{"compound": "PtCa", "space_group": "No. 221", "method": "r2SCAN", "calculated electronic band gap [eV]": 0.00}
{"compound": "Zn2GeSe4", "space_group": "I-42m", "method": "DD-RSH-CAM with spin-orbit coupling", "calculated electronic band gap [eV]": 2.87}